1. Ta2FeSi2 (tantalum iron silicide) [P4/mbm, tetragonal], at 8 GPa: mBJ calculated band gap Eg 0.00 eV
2. PbCd3SeTe3 [Pmm2, orthorhombic], +1% biaxial strain in the (001) plane, other dimensions held: HSE06 hybrid DFT (remark: doubtful) average electron effective mass 0.27 m_e
3. Co9AgSn2 [P-3m1]: MACE-MPA-0 (machine-learned potential) formation energy 0.22 eV per atom
4. AmOBr, nanosheet, +0.75% biaxial strain in its plane: r2SCAN meta-GGA largest on-site spin moment 5.430 Bohr magnetons, energy difference ΔE with respect to the unstrained lattice 1.070 meV/atom, mean in-plane stress (σxx + σyy)/2 (negative in compression) 0.905 N/m
5. Sc4Rh3Cu [P4/mmm]: r2SCAN meta-GGA V/N 16.8 Å3/atom
6. TiWCSi [R3m, rhombohedral], +2.4% biaxial strain in the (0001) plane: PET-MAD-S 1.6 (machine-learned potential) V/N 13.3 Å3/atom
7. IrSnSe4 (iridium tin selenide) [P2/m, monoclinic]: HSE06+D3(BJ) DOS within ~0.2 eV of EF 0.250 states/eV per atom, polycrystalline shear modulus in the Voigt-Reuss-Hill approximation 41.51 GPa, Hill Young's modulus EH 105.3 GPa, ν_VRH 0.269, longitudinal wave velocity of the polycrystalline aggregate 3.956 km s⁻¹, shear sound speed (polycrystalline) 2.225 km s⁻¹
8. Pd2AuMg [P42/mmc], on the lattice of Pd2AuTl: r2SCAN meta-GGA mean NN distance 2.811 angstrom, average nearest-neighbor distance at the 14-coordinate Mg site 3.009 angstrom